Computed values

Compound  Case  Functional  Remark  Result
monoclinic hafnium oxide  complex formed by a Ba dopant on a Hf site and a Nb dopant on a Hf site, charge -2, spin 1/2, about C1 symmetry, nucleus: Hf with 7 O at 2.05 to 2.23 Å, 3.37 Å from the atom with the most spin  PBEsol on HSE06 geometries  -  site spin magnetisation (Voronoi-cell integration) 0.008 electrons
α-cristobalite SiO2(101) slab bearing 4.9 single silanols (≡Si-OH) per square nanometer of surface  band of the bend of OH bonded to Si (mixed with the Si-O stretch of OH bonded to Si; motion of the slab's own bonds; the higher in wavenumber of 2 such; 2 modes per cell) at the reacting site before the step Al-O-H* + HfCl4 → Al-O-HfCl3* + HCl (earlier: AlMe3 monomer binds at O-H and loses Me as CH4, then H2O replaces the grafted group's Me with OH, releasing CH4 (twice)), 1.6 nm² cell  r²SCAN+rVV10  such values missed their lab check in r2SCAN+rVV10  intensity-weighted mean harmonic frequency 967 cm^-1; harmonic freq. (deuterated, H → D) 867 cm^-1